Computed values

half-Heusler TiRhSb [F-43m] | HSE06 + SOC | intrinsic σ/τ at 900 K 0.0032 ×10¹⁸ per Ω m s
Nb2S9 [P-1] | HSE06 + SOC | intrinsic σ/τ at 900 K 2e-05 ×10¹⁸ per Ω m s